At the GGA-PBEsol level, InPdY [P-62m] shows a lowest optical-branch frequency at the BZ center (negative for an imaginary mode) of 82.78 cm-1.